| Crystal | Case | Functional | Result |
|---|---|---|---|
| solid Zr(C9H18N2O)2 (C9H18N2O has SMILES CC1(C)C[N-]CCOCC[N-]C1) | molecular solid, space group: P21/c, formula units per primitive cell: 4 | rev-vdW-DF2 | mean Zr-N bond length 2.106 Å; mean Zr-O bond length 2.555 Å; shortest intermolecular H-H contact 2.07 Å; shortest intermolecular C-H contact 2.76 Å; shortest intermolecular O-H contact 2.57 Å |
| solid Zr(C15H27NSi)(C5H5)(Me) (C15H27NSi has SMILES Cc1c(C)c(C)[c-]([Si](C)(C)[N-]C(C)(C)C)c1C) | molecular crystal, space group Pna21, 4 formula units per primitive cell, an ordered model of a disordered crystal | rev-vdW-DF2 | mean Zr-N bond length 2.160 Å; mean Zr-C bond length 2.527 Å; shortest intermolecular C-H contact 2.60 Å; shortest intermolecular H-H contact 2.03 Å; shortest intermolecular C-C contact 3.27 Å |